First-principles data

r2SCAN run on a-InGaZnO4 obtained at a quenching rate of 3 K ps⁻¹, Zn atom (bonded to 5 O; 3.01 Å from the defect) at interstitial H (charge -1; as H on metal; nearest metals Zn at 1.8 Å, In at 2.0 Å, In at 2.4 Å, Ga at 2.7 Å and Ga at 2.7 Å) (remark: such values missed their lab check; a learned potential made the glass; usually not the lowest form at this charge) finished: ⁶⁷Zn C_Q = -13.6 MHz, asymmetry parameter η of the electric field gradient tensor = 0.68